Task: estimate the r2SCAN+rVV10 result for a C atom (bonded to O and Co, and to Rh of the surface; one of 4 alike) of intact adsorbed dicobalt hexacarbonyl tert-butylacetylene on bare Rh(111) (coverage 1.01 per nm²) (remark: partly dissociated, with a bond stretched by over 18%; at best metastable, as a reacted form is lower).
Answer: internuclear distance of the carbon-oxygen bond 1.18 Å, internuclear distance of the carbon-cobalt bond 1.83 Å, distance from adsorbate C to the bonded surface Rh atom 2.01 Å and height z (z = 0 at the top heavy atom of the adsorbate-free surface) 2.1 Å

Task: estimate the r2SCAN+rVV10 result for a C atom (bonded to O and 3 C; one of 4 alike) of intact adsorbed Hf(OtBu)4 on hydroxylated monoclinic HfO2(-111), with 2.3 terminal OH and 2.3 bridging OH per nm² (coverage 0.57 per nm²).
Answer: internuclear distance of the carbon-oxygen bond 1.48 Å, smallest bonded C–C distance 1.52 Å, maximum C–C bond length 1.54 Å and height z (z = 0 at the top heavy atom of the adsorbate-free surface) 1.6 Å